First-principles data

compound, space group, functional, result
Rh₈Ni₁₂V₃B₆, "Fm3̄m, #225", DFT-r2SCAN, E_form -0.38 eV/atom
Be₅Ti₃, "P4/mmm, #123", DFT-r2SCAN, bulk elastic modulus 122 GPa
GaCl₃, "C2/m, #12", r²SCAN+D4, crystal lattice energy 78.1 kJ/mol
BeK₂F₄, "Fd3̄m, #227", DFT-r2SCAN, ρ_calc 2.67 g/cm^3; formation energy with respect to competing phases 159 meV per atom; crystal binding energy relative to isolated atoms 4.45 eV/atom
PbK₂O₃, "Cmc2₁, #36", DD-RSH-CAM with spin-orbit coupling, calculated energy by which the lowest direct gap exceeds the band gap with the DD-RSH-CAM functional 0.00 eV
Hf₂NiS₄, "C2/m, #12", DFT-r2SCAN, maximum atomic magnetic moment μ_max 0.62 μ_B; saturation magnetization 0.00 T; abs(P(E_F)) 0.0 %; min(E_non-FM) − E_FM -15 meV per magnetic atom
Ga₃Pd₂NiSc₃, "P6̄2m, #189", DFT-r2SCAN, volume 16.6 Å3/atom
SrAl2P2, P63/mmc, DFT-r2SCAN, E_form -0.86 eV/atom
K2BiTaO6, Cmmm, DFT-r2SCAN, volume 13.5 Å3/atom
SnCrCuSe₄, "Imma, #74", DFT-r2SCAN, E_form -0.57 eV/atom
KTlHfO3, P21/m, DFT-HSE06, calculated bandgap 3.18 eV
BaReO3Cl3, Cc, r²SCAN+rVV10, calculated minimum direct band gap 2.87 eV
RuPdF₈, "Imm2, #44", DFT-PBE, E_form -1.46 eV/atom
CeEuN2, P4/mmm, DFT-r2SCAN, magnetic moment 1.74 Bohr magnetons per atom
PaNSe, R-3m, r²SCAN+rVV10, E_form -1.92 eV/atom
AuNaS, "Fddd, #70", r²SCAN+rVV10, magnetic moment 0.00 Bohr magnetons per atom